hexagonal Pd6Sb3Sr2 [P-62m] | r2SCAN | dip position in the reflection spectrum 490 nm | reflectance at the dip 52 %
triclinic manganese(III) metaphosphate (MnP3O9) [P-1] | HSE06 | largest sphere-integrated Mn moment magnitude 3.30 μB
monoclinic (H3O)Fe(H5O2)F5·2H2O [Pc] | HSE06 | calculated electronic band gap 5.2 eV
antifluorite lithium polonide | r²SCAN+rVV10 | nearest-neighbour Li–Po distance 2.89 angstrom
tetragonal CuNi2Ti [I4/mmm] | r2SCAN | electric field gradient V_zz at Ti -0.09 ×10²¹ V/m² | EFG asymmetry parameter η at the Ti site 0.00 | unsigned quadrupole coupling constant (QCC) of Ti 0.518 MHz | position of the highest-frequency peak in the titanium NQR spectrum 0.111 MHz | electric field gradient V_zz at Ni 0.10 ×10²¹ V/m² | EFG asymmetry parameter η at the Ni site 0.00
orthorhombic zinc oxysulfate (Zn3O(SO4)2) [Cmcm] | r2SCAN | number of electrons in occupied 3d states per Zn atom 9.9 | occupied Zn 3d band center relative to the valence band maximum -4.29 eV | number of electrons in occupied 3p states per S atom 1.2 | occupied S 3p band center relative to the valence band maximum -6.74 eV | number of electrons in occupied 2p states per O atom 5.0 | occupied O 2p band center relative to the valence band maximum -3.42 eV
Rb3TlV2Cl9 [C2/m] | r²SCAN+U+rVV10 | average volume per atom 29 Å^3/atom
monoclinic Na2O6SnTe [P2_1/c] | r2SCAN | formation energy per atom -1.6 eV atom⁻¹
La2Fe2O5S2 [C2/m] | r2SCAN | average volume of lanthanum atoms by Bader partitioning 18.9 Å3 | average volume of iron atoms by Bader partitioning 9.4 Å3 | average volume of oxygen atoms by Bader partitioning 15.2 Å3 | average volume of sulfur atoms by Bader partitioning 25.2 Å3
trigonal Br6CeNaSr [P-31c] | HSE06 | largest sphere-integrated Ce moment magnitude 0.99 μB
monoclinic CMnMoSi2Y2 [Cm] | r2SCAN | ρλ along the worst axis 74.1 ×10⁻¹⁶ Ω m²
MgTa2(P2O7)3 [P21/c] | r2SCAN | ratio of bulk modulus to shear modulus 0.78 | longitudinal sound velocity 5.22 km s⁻¹ | transverse sound velocity 3.59 km s⁻¹ | Debye-averaged speed of sound 3.91 km s⁻¹ | Debye temperature 491 K | minimum lattice thermal conductivity 1.2 W/(m K)